1. orthorhombic CoIrGe2 in No. 31, under uniaxial strain of +1% in the [010] direction: MS-PBEl density of states within about 0.2 eV of the Fermi energy 0.681 states/eV per atom
2. tetragonal Ti2MoPd in No. 123: DFT (r2SCAN) density of states within about 0.2 eV of the Fermi energy 0.643 states/eV per atom, average vF 3.559 10⁵ m/s